Simulation summary

beta-silicon carbide, Au_Si, 3C polytype, charge +1, spin 1, about C1 symmetry, nucleus: Au with 4 C at 2.10 to 2.12 Å, part of the defect, 2.12 Å from the atom with the most spin; PBEsol on HSE06 geometries (remark: transition-metal guests' couplings missed their lab check; the ground state is unsure; the orbital term is left out, and may be large); isotropic part of the ¹⁹⁷Au hyperfine tensor -33.3 MHz; axial hyperfine constant b of the ¹⁹⁷Au nucleus (where A∥ = a + 2b) -7.26 MHz